First-principles data

According to vdW-DF-C09, Fe2PdNi [P4/mmm, tetragonal] (-1.5% biaxial strain in the (001) plane) has a net magnetization of 1.6 μ_B/atom.
At the PBE+D3(BJ)+SOC level, rubidium tin tribromide [Pm-3m, cubic] (+1% biaxial strain in the (111) plane) (remark: doubtful: the gap is so narrow that the bands may be inverted) shows a hole conductivity effective mass (directional harmonic mean) of 0.049 m0.
According to PBEsol, HfTaN2 [P4/mmm, tetragonal] (on the lattice of HfWN2) has an electronic density of states near the Fermi level (within about 0.2 eV) of 0.373 states/eV per atom and an average band velocity magnitude at E_F of 9.660 10⁵ m/s.
According to GW (G0W0 from PBE), Li2CuI3 [P-3m1, trigonal] has a computed band-gap energy of 2.6 eV.